First-principles data

## K3WO3F3 (space group R3, rhombohedral), chlorine substitutional on oxygen (Cl(O)), substitution level 1/9
RS-DDH results
remark: doubtful: the result may have an error that comes from the set-up or the analysis
largest spin moment on one atom: 0.434 μB

## CoSb2O3Br2, atomically thin sheet
DFT (PBEsol) results
remark: not the ground state
largest spin moment on one atom: 2.388 μB

## MgGaVS3Se (space group Cm, monoclinic)
AM05 results
largest spin moment on one atom: 1.713 μB

## BaMoF6 (space group R-3m, rhombohedral), (11-20) slab, 7.5 Å thick film
DFT (PBEsol) results
largest spin moment on one atom: 1.183 μB

## Sr2AlNbO6 (space group Fm-3m, cubic), zinc substitutional on aluminum (Zn(Al)), substitution level 1/4
AM05 results
largest spin moment on one atom: 0.139 μB

## Ba3IrO6 (space group C2/m, monoclinic)
HISS results
remark: not the ground state
largest spin moment on one atom: 1.598 μB

## MoBr3 (space group Pmmn, orthorhombic)
MS1 results
largest spin moment on one atom: 2.120 μB

## Ba5Cr5O14 (space group P-3m1, trigonal), molybdenum substitutional on chromium (Mo(Cr)) (site 3 of 3), substitution level 1/5
r2SCAN+rVV10 results
remark: not the ground state
largest spin moment on one atom: 2.523 μB

## FeAlF6 (space group R-3, rhombohedral)
mBEEF results
largest spin moment on one atom: 4.331 μB

## LiTl2TiCl6 (space group R-3, rhombohedral), (10-10) slab, 6.0 Å thick film
r2SCAN meta-GGA results
largest spin moment on one atom: 0.867 μB

## Y3RuO6 (space group R-3, rhombohedral)
vdW-DF-cx results
largest spin moment on one atom: 1.411 μB

## 3R-CuAlO2, bismuth substitutional on copper (Bi(Cu)), substitution level 1/13
r2SCAN meta-GGA results
remark: doubtful: two programs disagree under PBEsol
largest spin moment on one atom: 0.180 μB

## HMnNiO3 (space group Cmc21)
r2SCAN+rVV10 results
largest spin moment on one atom: 3.365 μB

## Sr2PtH4 (space group I4/mmm, tetragonal), rhodium substitutional on platinum (Rh(Pt)), substitution level 1/5
HSE12s results
remark: doubtful: differences from other cells or methods may come from unequal k-meshes, smearings or other settings
largest spin moment on one atom: 0.307 μB

## AgFeZr2F11 (space group C2/m)
mBEEF results
largest spin moment on one atom: 3.745 μB

## TaVPt6 (space group P4/mmm, tetragonal)
r2SCAN meta-GGA results
largest spin moment on one atom: 2.074 μB